alpha-quartz silicon(IV) oxide, Hᵢ-As_Si, net magnetization 1 μB (q = +1), 0 μB (q = 0), metastable geometry for q = +1; HISS (remark: it has rearranged away from the named sites; one charge is never the lowest (negative U); one vibration describes it poorly; such values missed their lab check); S (q = +1, from the q = 0 geometry) 10; effective phonon energy at charge +1, +1/0 configuration coordinate 163 meV; S (q = 0, from the q = +1 geometry) 12; effective phonon energy at charge 0, +1/0 configuration coordinate 160 meV; PL band width W(0 K) for electron capture by the +1 state 0.50 eV
4H-SiC [P63mc], Te on C's site, 4H polytype, quasi-cubic (k) C site, neutral; r2SCAN; off-centre shift of tellurium relative to the lattice site 0.16 Å
the gas-phase ion-pair formation e⁻ + iPr-fmd → CH3CHNCHNCH(CH3)2⁺ + CH3⁻ + e⁻, parent molecule: the neutral radical of the N,N'-diisopropylformamidinato ligand; ωB97M-V//ωB97X-D3(BJ) (remark: not checked against measurements); thermochemical onset at 0 K 9.45 eV
gaseous As(NCO)3, name: tris(isocyanato)arsine; ωB97M-V without VV10//ωB97X-D3(BJ) (remark: not checked against measurements); mean electronic polarisability at zero frequency 13.9 Å3
hydrolytic Si–N scission by liquid H2O in a Si(OH)₂F-NHSiH₃ cluster representing silicon nitride, 3 additional explicit water molecules, pure water, associative mechanism; ωB97M-V/SMD//B3LYP-D4 (remark: this method missed its lab check); Gibbs free energy change at 25 °C on going from the separated reactants to transition state 4 (breaking of the Si-N bond) 8.5 kJ mol⁻¹; G(product complex) − G(separated reactants) at 25 °C -19.4 kJ mol⁻¹
solid Ti(C13H21)(Me)3 (C13H21 has SMILES CC(C)(C)c1cc[c-](C(C)(C)C)c1), molecular solid in P21/c, primitive cell of 4 formula units, assumed to pack like the corresponding hafnium compound; r2SCAN+rVV10//rev-vdW-DF2 (remark: the same calculation in rev-vdW-DF2 missed its lab check on differences between like compounds); electronic energy change on sublimation (no vibrational terms) 100.4 kJ mol⁻¹; estimated sublimation enthalpy ΔH_sub at 298 K (static ΔE_sub − 2RT) 95.5 kJ mol⁻¹
Si(001) channel with Al-doped HfO₂/SiO₂ as gate dielectric, model's 2 O atoms bonded to two Hf and one Si in the amorphous SiO2 on the channel's lower face in a stack; PBEsol on HSE06 geometries (remark: atoms' shifts narrowly missed their lab check; one small model of the interface; includes this model's interface dipole); mean initial-state O 1s binding energy relative to its average within the amorphous SiO₂ film on the top face of the channel 0.31 eV; lowest initial-state O 1s XPS shift from the average binding energy inside the amorphous SiO₂ on the top side of the channel 0.19 eV; maximum initial-state contribution to the O 1s chemical shift with respect to the interior average of the amorphous SiO₂ on the channel's upper surface 0.43 eV
AlMe2(OiPr) adsorbed on Si0.5Ge0.5(100), with OH on each dimer's Si and H on its Ge, on alternate sides of the row, not dissociated, surface concentration 0.82E14 cm-2; ωB97M-V//r2SCAN+rVV10 (remark: not checked against measurements; one random arrangement of the alloy; counts from the monomer, though the vapour can be largely dimers; at best metastable, as a reacted form is lower in r2SCAN+rVV10); adsorption energy (negative if bound) -1.56 eV
fluorine-passivated β-Ga₂O₃(010) with 11.6 fluorine atoms per nm², reaction Ga(Me2amd)* + 2 F* → Ga vacancy + GaF2(Me2amd)(g) (Me2amd = N,N'-dimethylacetamidinate) at a top Ga atom (originally bonded to 3 F and 2 O), 1.37 nm² supercell; r2SCAN+rVV10 (remark: not checked against measurements; the surface is metastable, as it has a lower form); etch product desorption energy 5.61 eV
the reaction SiH2I2* → SiH2I* + I* on Si-terminated tetragonal MoSi2(112) precovered with 12.1 O per nm², 1.24 nm² cell; rev-vdW-DF2 (remark: this method missed its lab check on clean surfaces' barriers; the layer has a lower arrangement that the search missed; the barrier may be too high, as the path starts above the reactants' lowest state; the surface itself rearranges; the layer rearranges into a higher form than its reference, and a lower one may exist; may include a further rebuilding of the surface; it binds differently on the clean surface); change in transition-state energy from the clean surface, with both energies relative to the gas 3.27 eV
gaseous YF, name: yttrium monofluoride; ωB97M-V//ωB97X-D3(BJ) (remark: more diffuse functions might bind the anion more); Y 4d component of the MO hosting the attached electron after geometry relaxation of the anion 84 %; proportion of the added electron's orbital lying outside the occupied shells of the free atoms at the optimized anion geometry 16 %; √⟨r²⟩ of the excess-electron orbital at the anion's equilibrium structure 1.9 Å
HfCl₄ adsorbed on F-terminated Si(100)-(2×1) with one F per dimer atom, coverage 0.85 per nm², reacted: split into HfFCl3 (with F from the surface, on F) and Cl (on Si), 1 Hf-Cl bond opened; ωB97M-V//r2SCAN+rVV10 (remark: not checked against measurements; other products may be lower); ΔE_ads, reactive, from the gas phase (exothermic < 0) -0.95 eV
removal of one fluorine atom from an isolated SiF₄ molecule to leave SiF₃; r2SCAN-D4//ωB97X-D3(BJ) (remark: not checked against measurements); bond strength (BDE, 0 K) 6.84 eV
uncovered (0001) face of ruthenium, C atom (in C4H9S; bonded to 2 H, C and S) of reacted BuSH (split into C4H9S (on Ru) and H (on Ru)), surface coverage 0.99 nm⁻²; RPBE ΔSCF on r2SCAN+rVV10 geometries (remark: not checked against measurements; other products may be lower); core-level C 1s binding-energy shift (relative to C bonded to 2 H, C and S in gaseous BuSH, after adding the adsorbate-free surface's work function) -1.47 eV
Nb [Im-3m], free-standing 1.73 nm diameter [111] nanowire, 37 atoms per repeat; RPBE on rescaled r2SCAN geometries (remark: not checked against measurements); formation energy per atom relative to the parent bulk crystal at 0 K 0.534 eV/atom; (E − E_bulk)/A at 0 K (A the nominal surface area) 2.00 J/m2
oxygen vacancy in amorphous indium–gallium–zinc oxide (In:Ga:Zn atomic ratio 1:4:1), mean over samples; r2SCAN + transition-state theory (remark: a learned potential made the glass; not checked against measurements); log D (base 10, D in cm²/s) at 100 °C with EF pinned at the CBM and trapping in the 0 charge state -20.4; log D (base 10, D in cm²/s) at 200 °C with EF pinned at the CBM and trapping in the 0 charge state -16.4; log D (base 10, D in cm²/s) at 300 °C with EF pinned at the CBM and trapping in the 0 charge state -13.9; log D (base 10, D in cm²/s) at 400 °C with EF pinned at the CBM and trapping in the 0 charge state -12.1